Calculated properties

r2SCAN meta-GGA gives a (121)-oriented HoAlO$_{3}$ perovskite surface (remark: 4f levels left out) an ionization potential of 6.68 eV. r²SCAN+rVV10 predicts that the (001) surface plane of Ag2HgSnTe4 (I-42m) has an ionization potential of 5.14 eV. r2SCAN meta-GGA predicts that a (211)-oriented cubic perovskite SrGeO$_{3}$ surface has an ionization potential of 6.57 eV. r²SCAN+rVV10 predicts that a (001)-oriented orthorhombic InAsSe surface (Pnma, no. 62) has an ionization potential of 5.43 eV. r²SCAN+rVV10 gives a (100)-oriented orthorhombic Zn$_{2}$BeO$_{3}$ surface (Imm2, no. 44) an ionization potential of 6.31 eV. r²SCAN+rVV10 gives the (102) surface of AgZn2BO4 (I-42m) an ionization potential of 5.86 eV. r2SCAN meta-GGA predicts that the (001) surface of stannite Cu2CdSnS4 (I-42m) has an ionization potential of 5.14 eV. r²SCAN+rVV10 gives a (100)-oriented tetragonal Li$_{2}$SrSnTe$_{4}$ surface (I$\bar{4}$2m, no. 121) an ionization potential of 6.03 eV.